Computed values

According to r2SCAN, Ga impurity in titanium diboride in P6/mmm, No. 191 (element-rich limits at μ$_i$ = μ$_i$(pure element) or where a vacancy formation energy reaches zero, other compounds neglected) (remark: this method missed its lab check; may not be converged with the cell's size; this route is in doubt) has an equilibrium activation energy of diffusion by Ti vacancies, from its most stable site (Ti-rich) of 13.32 eV and an equilibrium activation energy of diffusion by Ti vacancies, from its most stable site (B-rich) of 6.80 eV.